crystal & space group & system & method & calculated energy band gap [eV] \\
\hline
CaZn2TeO6 & R3 & - & AM05 & 1.99 \\
VHfNbC3 & P3m1 & (11-20) surface, 9.4 Å film & DFT (PBEsol) & 0.00 \\
Hg5S3Se2(1 0 0) slab & C2 & t_film = 9.5 Å & HISS+SOC & 2.20 \\
RbAg2Cl3(0 1 0) slab & Immm & t_film = 8.2 Å & HSEsol & 3.60 \\
Ta3TiC2Sn2(11-20) slab & P3m1 & t_film = 6.4 Å & DFT (PBEsol) & 0.00 \\
Mn2Fe4GeGa & Amm2 & - & HSEsol & 0.00 \\
Bi2InS4I(0 1 0) slab & C2/m & t_film = 7.9 Å & DFT (LDA) & 2.03 \\
Sc6RuGa2(10-10) slab & P-62m & t_film = 6.6 Å & hybrid DFT (HSE06) & 0.00 \\